Computed values

We ran PBEsol on Ba5Se4Te (I4/m) (on the lattice of Sr5Se4Te) and found that its arithmetic mean of the Voigt and Reuss shear moduli is 25.99 GPa, its isotropic Young's modulus in the Voigt–Reuss–Hill (VRH) scheme is 69.71 GPa, its second-order elastic constant C11 is 154.4 GPa, its second-order elastic constant C12 is 45.81 GPa and its second-order elastic constant C13 is 19.74 GPa.
We ran SevenNet-l3i5 (machine-learned potential) on AlCu5NiRu (Pmm2) and found that its arithmetic mean of the Voigt and Reuss shear moduli is 40.64 GPa, its isotropic Young's modulus in the Voigt–Reuss–Hill (VRH) scheme is 112.8 GPa, its Poisson's ratio (Hill) is 0.388, its polycrystalline longitudinal sound velocity is 5.122 km s⁻¹, its polycrystalline transverse sound velocity is 2.191 km s⁻¹ and its Debye characteristic temperature from elastic data is 318.8 K.